Simulation summary

formula	system	theory	shortest intracluster Co–Co distance [angstrom]	shortest distance to a surface O atom [angstrom]	cluster charge by Bader (QTAIM) partitioning [e]	μ_spin(cluster), Hirshfeld [Bohr magnetons]	E_adh, frozen free-cluster reference (positive = bound) [eV]
a 2-atom Co cluster on bare monoclinic ZrO2(-111)	lowest flat-lying form	r2SCAN+rVV10	2.41	1.96	0.31	4.2	3.61